Computed values

Crystal	System	Theory	Remark	Reaction energy with the products still adsorbed, referenced to the separated reactants [eV]
aminated m-HfO₂(001) with 3.8 bridging NH₂/nm² and 3.8 bridging OH/nm²	reaction N-H* + Ru(tmm)(CO)3 → N-Ru(CO)3(tmm·H)* (Ru(tmm)(CO)3 = tricarbonyl(trimethylenemethane)ruthenium), 1.06 nm² of surface per supercell	ωB97M-V//r²SCAN+rVV10	not checked against measurements; the slab has a lower form	0.09